orthorhombic Cu₃O₅Sr₂ (Cmmm), (010) biaxial strain, ε = -2% by r²SCAN → DOS within ~0.2 eV of EF 0.298 states/eV per atom, E(ε) − E(0) 5.850 meV/atom, average in-plane normal stress (+ tensile, − compressive) -3.643 GPa
Zr2HfCu3 (P4/mmm) by GGA-PBEsol → DOS within ~0.2 eV of EF 1.361 states/eV per atom
tetragonal MgPdPt₄Sb (P4/mmm), (001) biaxial strain, ε = +1.5% by GGA-PBEsol → DOS within ~0.2 eV of EF 0.395 states/eV per atom, E(ε) − E(0) 4.195 meV/atom, average in-plane normal stress (+ tensile, − compressive) 3.063 GPa
cubic CrO₃ (Pm3̄m) by GGA-PBEsol (remark: not the ground state; doubtful) → DOS within ~0.2 eV of EF 0.988 states/eV per atom, mean magnitude of the group velocity on the Fermi surface 2.761 10⁵ m/s, highest spin magnetic moment among all atomic sites 2.372 μ_B